| formula | space group | case | method | remark | result |
|---|---|---|---|---|---|
| quartz (SiO2) | P3_221, no. 154 | fluorine-germanium pair (F(i)–Ge(Si)), charge -1 | r²SCAN | such values missed their lab check | O 1s binding energy shift from the defect-free crystal in the initial-state approximation, for one atom 3.1 Å from the defect centre (lower value of 2 site types at this distance) -1.08 eV; average initial-state O 1s core-level shift (CLS, binding-energy scale) from pristine bulk for 2 atoms in the shell 3.1 Å from the defect center, higher in value of the shell's 2 environments -0.92 eV; initial-state ΔBE(O 1s) vs. defect-free crystal (single atom at r = 3.2 Å from defect center) -0.77 eV; initial-state ΔBE(Si 2p) vs. defect-free crystal (single atom at r = 3.4 Å from defect center) -0.80 eV; initial-state ΔBE(O 1s) vs. defect-free crystal (single atom at r = 3.6 Å from defect center) -0.74 eV; initial-state ΔBE(O 1s) vs. defect-free crystal (single atom at r = 3.8 Å from defect center) -0.79 eV |
| monoclinic HfO2 | P2_1/c, no. 14 | carbon-carbon pair (CO–CO), charge +2, on the O site with 3 Hf at 2.04 to 2.14 Å | r²SCAN | such values missed their lab check | O 1s BE(defective) − BE(pristine), initial state only, single atom, higher-valued of 2 kinds of site at 3.1 Å from the defect centre 0.63 eV; O 1s binding energy shift from the defect-free crystal in the initial-state approximation, for one atom 3.2 Å from the defect centre (lower value of 2 site types at this distance) 0.35 eV; O 1s BE(defective) − BE(pristine), initial state only, single atom, higher-valued of 2 kinds of site at 3.2 Å from the defect centre 0.88 eV; initial-state ΔBE(O 1s) vs. defect-free crystal (single atom at r = 3.8 Å from defect center) 0.81 eV; initial-state ΔBE(O 1s) vs. defect-free crystal (single atom at r = 4.0 Å from defect center) 0.66 eV |